Simulation summary

Q: What does r2SCAN ΔSCF on r2SCAN+rVV10 geometries give for an N atom (in Cl3H5HfN3Ti; bonded to 2 H, Ti and Hf) of the adsorbed product of the step Hf-N-H* + TiCl4 → Hf-N-TiCl3* + HCl (earlier: HfCl4 binds at N-H and loses Cl as HCl, then NH3 replaces the grafted group's Cl with NH2, releasing HCl (three times)) on β-Si₃N₄ (0001) with surface densities of 6.0 nm⁻² for NH₂ and 6.0 nm⁻² for NH (surface coverage 0.67 nm⁻²) (remark: its lab check passed, but had no case like this; the product may have lower forms)?
A: The core-level N 1s binding energy (from the vacuum level of the adsorbate-free surface, calibrated to one measured line) is 401.54 eV, the core-level N 1s binding-energy shift (relative to the substrate's own line) is 1.12 eV, the initial-state part of the N 1s shift (relative to the substrate's own line) is 0.62 eV and the final-state (screening) part of the N 1s shift (relative to the substrate's own line) is 0.50 eV.

Task: estimate the PBEsol ΔSCF on r2SCAN+rVV10 geometries result for a surface N atom (bonded to 3 Al, and to Zn of the adsorbate; 1.8 Å below the adsorbate-free surface's top heavy atom) beside the adsorbed product of the step N-H* + ZnEt2 → N-ZnEt* + C2H6 on AlN (101̄0) face with all top aluminum sites singly occupied by NH₂ and all top nitrogen sites singly occupied by hydrogen (surface coverage 1.08 nm⁻²) (remark: its lab check passed, but had no case like this; the product may have lower forms).
Answer: core-level N 1s binding energy (from the vacuum level of the adsorbate-free surface, calibrated to one measured line) 400.83 eV and core-level N 1s binding-energy shift (relative to the substrate's own line) -0.12 eV